Computed values

C8H6Se2 in P21/c, under an applied pressure of 1.5 GPa | HISS | calculated smallest direct gap 3.424 eV
KSnAs in P63mc | GW (G0W0@PBEsol) | calculated smallest direct gap 0.525 eV
ordered MgSe0.8Te0.2 in R3m | r2SCAN | calculated smallest direct gap 2.144 eV
C4H6N2S2Si in Pmmn | HSE06+D3 | calculated smallest direct gap 4.845 eV